Calculated properties

We ran HSE06 on the Al-La pair (Al$_\text{Hf}$–La$_\text{Hf}$) in monoclinic hafnium oxide (charge -1, spin 1/2, about C1 symmetry, nucleus: O with 3 Hf at 2.05 to 2.12 Å, 4.76 Å from the atom with the most spin) (remark: this charge is never the stable one) and found that its isotropic ¹⁷O hyperfine coupling a is -4.93 MHz, its axial ¹⁷O hyperfine coupling b (A∥ = a + 2b) is -3.26 MHz, its quadrupole coupling eQVzz/h of ¹⁷O is -0.69 MHz, its field-gradient asymmetry η is 0.83, its net spin on the atom (in its Voronoi cell) is 0.018 electrons and its net s spin on the atom (in its PAW sphere) is 0.001 electrons.
We ran r2SCAN on HSE06 geometries on Ge on Al's site next to La on Al's site in α-Al2O3 (R-3c) (charge 0, spin 1/2, about C1 symmetry, nucleus: O with 3 Al at 1.87 to 2.00 Å and 1 Ge at 2.15 Å, 2.15 Å from the atom with the most spin) (remark: this charge is never the stable one; in a test radical the isotropic part was over 25% off the all-electron value) and found that its isotropic ¹⁷O hyperfine coupling a is -46.9 MHz and its axial ¹⁷O hyperfine coupling b (A∥ = a + 2b) is -8.92 MHz.
When the Sc-Ta pair (Sc$_\text{Hf}$–Ta$_\text{Hf}$) in HZO (#7) (polar orthorhombic phase, Hf and Zr in alternate (001) planes, charge -1, spin 1/2, about C1 symmetry, nucleus: O with 1 Ta at 2.05 Å, 2 Zr at 2.10 to 2.20 Å and 1 Sc at 2.39 Å, 2.05 Å from the atom with the most spin) is calculated with PBEsol on HSE06 geometries, the isotropic ¹⁷O hyperfine coupling a is 2.25 MHz, the axial ¹⁷O hyperfine coupling b (A∥ = a + 2b) is -1.99 MHz, the quadrupole coupling eQVzz/h of ¹⁷O is -1.28 MHz and the net spin on the atom (in its Voronoi cell) is 0.021 electrons.
We ran PBEsol on HSE06 geometries on the Ca-Li pair (Ca$_\text{Ga}$–Li$_\text{Ga}$) in beta-gallium oxide (charge 0, spin 1/2, on the Ga site with 4 O at a mean 1.84 Å and the Ga site with 6 O at a mean 2.00 Å, about C1 symmetry, nucleus: O with 1 O at 1.31 Å, 1 Li at 1.92 Å and 1 Ga at 2.00 Å, 1.31 Å from the atom with the most spin) and found that its isotropic ¹⁷O hyperfine coupling a is -18.0 MHz, its axial ¹⁷O hyperfine coupling b (A∥ = a + 2b) is -69.5 MHz, its quadrupole coupling eQVzz/h of ¹⁷O is -13.7 MHz and its net spin on the atom (in its Voronoi cell) is 0.403 electrons.
We ran DD-PBE0 on HSE06 geometries on the Al-Ge pair (Al$_\text{Zr}$–Ge$_\text{Zr}$) in m-zirconia (charge 0, spin 1/2, about C1 symmetry, nucleus: O with 4 Zr at 2.13 to 2.29 Å, 2.83 Å from the atom with the most spin) (remark: a lower, rearranged state exists) and found that its isotropic ¹⁷O hyperfine coupling a is -3.26 MHz, its axial ¹⁷O hyperfine coupling b (A∥ = a + 2b) is -2.89 MHz, its quadrupole coupling eQVzz/h of ¹⁷O is 0.65 MHz and its net spin on the atom (in its Voronoi cell) is 0.014 electrons.
We ran HSE06 on Co on Ti's site in rutile TiO2 (P42/mnm) (charge +1, spin 1, about C1 symmetry, nucleus: O with 3 Ti at 1.93 to 1.98 Å, 2.81 Å from the atom with the most spin) (remark: this charge is never the stable one) and found that its isotropic ¹⁷O hyperfine coupling a is -1.83 MHz, its axial ¹⁷O hyperfine coupling b (A∥ = a + 2b) is -1.67 MHz, its quadrupole coupling eQVzz/h of ¹⁷O is 1.89 MHz, its field-gradient asymmetry η is 0.62, its net spin on the atom (in its Voronoi cell) is 0.017 electrons and its net s spin on the atom (in its PAW sphere) is 0.001 electrons.
We ran PBEsol on HSE06 geometries on the F-Hf pair (F$_\text{O}$–Hf$_\text{Ge}$) in quartz-type germanium dioxide (charge 0, spin 1/2, about C1 symmetry, nucleus: O with 2 Ge at 1.74 to 1.77 Å, 1.77 Å from the atom with the most spin, the higher in isotropic coupling's size of 2 such) (remark: this charge is never the stable one) and found that its isotropic ¹⁷O hyperfine coupling a is -63.4 MHz, its axial ¹⁷O hyperfine coupling b (A∥ = a + 2b) is -23.0 MHz, its quadrupole coupling eQVzz/h of ¹⁷O is -6.45 MHz and its net spin on the atom (in its Voronoi cell) is 0.143 electrons.
When Re on the Si site in quartz (silica) (#154) (charge +2, spin 1/2, about C2 symmetry, nucleus: O with 1 Si at 1.72 Å and 1 Re at 1.77 Å, 1.77 Å from the atom with the most spin, mean of 2 alike) is calculated with DD-PBE0 on HSE06 geometries, the isotropic ¹⁷O hyperfine coupling a is -4.43 MHz, the axial ¹⁷O hyperfine coupling b (A∥ = a + 2b) is -14.1 MHz, the quadrupole coupling eQVzz/h of ¹⁷O is -4.37 MHz and the net spin on the atom (in its Voronoi cell) is 0.061 electrons.